Computed values

Sr2Ca6RhAg (Fm-3m) was studied in BLYP, where its electronic DOS in a window of about ±0.4 eV centered on the Fermi energy equals 0.653 states/eV per atom.
A W_Ta center in Ta3Fe (Pm-3n) (1 out of 24) was studied in hybrid DFT (HSE06), where its electronic DOS in a window of about ±0.4 eV centered on the Fermi energy equals 0.483 states/eV per atom.
Within r2SCAN+SOC, a (100) slab of TiBi2 (Fddd) (t_film = 5.7 Å) (remark: doubtful: it includes the strain energy of another functional's geometry) is found to have a γ_surf of 0.5 J/m2.
An Ag_Al (q = 0) center in La3AgAl3Ge2 (P31m) (27-atom cell, chemical potentials of the pure elements) was studied in PET-OMAD-S (machine-learned potential), where its defect formation enthalpy ΔHf equals -0.4 eV.
Cu substituting for Rh in TiRh3 (Pm-3m) (8.33% Cu) was studied in SG4, where its electronic DOS in a window of about ±0.4 eV centered on the Fermi energy equals 0.844 states/eV per atom.
A (101) slab of TiTa4W5 (P4/mmm) (t_film = 9.4 Å) was studied in DFT-PBEsol, where its vacuum work function equals 4.1 eV.
Within DFT (LDA), Sn2TiTe6 (P-31m) (remark: doubtful: it includes the strain energy of another functional's geometry) is found to have a formation enthalpy of -0.3 eV per atom.
Within DFT (LDA), a Pt_Co center in A15 V3Co (1 out of 8) (remark: doubtful: it includes the strain energy of another functional's geometry) is found to have a ΔE_sub of -0.7 eV.